{"compound": "InKBr3", "space_group": "No. 147", "system": "substitutional Tl on the In site (site 2 of 2), 1 in every 8 substituted", "method": "r²SCAN", "substitution energy [eV]": 0.91}